DFT results

r2SCAN meta-GGA gives Zr₂Mn₂BeSn [#63] a formation energy of -0.26 eV/atom.